| Formula | Space group | Case | Theory | Result | measured |
|---|---|---|---|---|---|
| Fe$_{2}$O$_{3}$ | Cmc2$_{1}$ | - | r²SCAN+U | mass per unit volume 4.97 g/cm^3; energy above the convex hull of competing phases 48 meV atom⁻¹ | Fe2O3 (hematite, R-3c): density = 5200 kg/m³ (293 K) |
| LaBaTlI$_{6}$ | P312 | - | r2SCAN meta-GGA | mass per unit volume 3.83 g/cm^3; energy above the convex hull of competing phases 55 meV atom⁻¹; cohesive energy E$_{c}$ 3.33 eV/atom | - |
| CoAuS2 | R-3m | - | DFT (PBE) | mass per unit volume 7.76 g/cm^3; energy above the convex hull of competing phases -58 meV atom⁻¹; cohesive energy E$_{c}$ 3.91 eV/atom | - |
| InSmBa$_{2}$Se$_{5}$ | Cmc2$_{1}$ | - | r²SCAN+rVV10 | mass per unit volume 5.73 g/cm^3; energy above the convex hull of competing phases -11 meV atom⁻¹ | - |
| ZrCr2H2 | I-4 | no spin | DFT (PBE) | mass per unit volume 6.47 g/cm^3; cohesive energy E$_{c}$ 3.90 eV/atom; total DOS at the Fermi energy 1.00 per eV per atom | - |
| Sb | I$\bar{4}$3d | - | DFT (PBE) | mass per unit volume 7.18 g/cm^3; energy above the convex hull of competing phases 193 meV atom⁻¹; cohesive energy E$_{c}$ 2.50 eV/atom; total DOS at the Fermi energy 0.52 per eV per atom | Sb (R-3m): density = 6.62 g/cm³ (as-cast), cohesive energy = 262 kJ/mol (heat of atomization) |
| Ru$_{2}$RbO$_{6}$ | Fd$\bar{3}$m | - | r2SCAN meta-GGA | mass per unit volume 4.98 g/cm^3; cohesive energy E$_{c}$ 4.57 eV/atom; total DOS at the Fermi energy 0.327 per eV per atom | - |
| Lu3Ni3Al3H2 | P-62m | - | r2SCAN meta-GGA | mass per unit volume 8.31 g/cm^3; energy above the convex hull of competing phases 58 meV atom⁻¹; cohesive energy E$_{c}$ 4.47 eV/atom; total DOS at the Fermi energy 0.56 per eV per atom | - |
| rhombohedral MnNiLa$_{2}$O$_{6}$ | - | - | r²SCAN+U | mass per unit volume 6.95 g/cm^3; energy above the convex hull of competing phases -48 meV atom⁻¹ | - |
| Fe$_{3}$Ag$_{5}$O$_{8}$ | R$\bar{3}$m | - | r²SCAN+U | mass per unit volume 6.70 g/cm^3; energy above the convex hull of competing phases 38 meV atom⁻¹ | - |
| NaAl2F7 | Imma | - | r2SCAN meta-GGA | mass per unit volume 2.88 g/cm^3; energy above the convex hull of competing phases 50 meV atom⁻¹; cohesive energy E$_{c}$ 5.11 eV/atom | - |
| AlRhLu | Pnma | - | r2SCAN meta-GGA | mass per unit volume 9.30 g/cm^3; energy above the convex hull of competing phases -40 meV atom⁻¹; cohesive energy E$_{c}$ 5.44 eV/atom; total DOS at the Fermi energy 0.49 per eV per atom | - |